Task: estimate the r²SCAN result for the (01-12) facet of ScNbNi₂Ge₂ (scandium niobium nickel germanide) (R3m) (non-spin-polarized).
Answer: surface energy per unit area 2.0 J/m²

Task: estimate the r²SCAN result for Nb₄S₂Se₂Ta (C2/m).
Answer: net spin moment 0.0 Bohr magnetons per atom